Calculated properties

formula, symmetry, system, theory, remark, result
LiUN2, I41/amd, "(101) surface, ending in Li over N, from the bulk band edges", DFT-r2SCAN, -, ionization energy 2.8 eV
ordered CuGa0.5Al0.5Te2, I-4, "substitutional Co impurity at the Cu site, 2c site at fractional coordinates (0, 0.5, 0.25), growth optimized for forming this defect", r2SCAN+rVV10 with HSE06 band edges, -, formation energy (EF = Eg/2) 0.61 eV
BaWO4, P21/c, "Pm on Ba's site, site 4e at 0.5 0.56 0.85", r2SCAN with HSE06 band edges, further charges may be stable, "spectral width of the emission at room temperature (h⁺ capture, initial q = 0) 0.70 eV"
potassium copper oxide (KCuO2), Cmcm, "(110) facet, terminated by K over 2 O, from the bulk band edges", DFT-HSE06, -, ionization energy 5.0 eV
ordered Sr0.5Ca0.5O(10-17) slab, R-3m, terminated by half a layer of Ca over O, DFT-r2SCAN, -, theoretical surface band gap 2.69 eV
GeNa3Te3(011) slab, P21/c, "terminated by Na over Na, from the bulk band edges", DFT-HSE06, -, ionization energy 4.5 eV
Ag3In(PO4)2, C2/m, "(110) surface, ending in AgO (out of AgPO) over P (out of AgPO) and 2 O, from the bulk band edges", DFT-HSE06, -, ionization energy 7.4 eV
potassium strontium fluoride (KSrF3), Pmmn, "vacancy on the F sublattice, Wyckoff position 2b at (0.25, 0.75, 0.09)", r2SCAN with HSE06 band edges, "By its imaginary polar vibration the perfect crystal would distort at 0 K, and these numbers are for the undistorted form", "spectral width of the emission at room temperature (h⁺ capture, initial q = 0) 0.69 eV"
Magnéli phase O15V8(011) slab, -, terminated by O over O and 2 O, DFT-r2SCAN, -, "shift of the outer O atoms toward the vacuum, relative to the slab midplane -0.03 Å"
cesium thulium zinc selenide (CsTmZnSe3), Cmcm, vacancy on the Cs sublattice, r2SCAN+rVV10 with HSE06 band edges, further charges may be stable, unpaired electron number in the q = 0 state 1; unpaired electron number in the q = -1 state 0.00
H2NaO8P2Sc(010) slab, Cc, "terminated by HO over 2 O, O, H, half a layer of P, PO, O and HO", DFT-r2SCAN, -, E_surf 0.6 J/m²
monoclinic HfO2, P21/c, S on O's site next to interstitial N, PBE0, S_O–N_i(+6) may not be converged; S_O–N_i can rearrange into a lower defect; N_i can rearrange into a lower defect; a level of S_O–N_i may be missing, binding energy Eb (energy cost of separating the pair) for S_{O}^4+ + N_{i}^2+ ⇌ (S_{O}–N_{i})^6+ -0.94 eV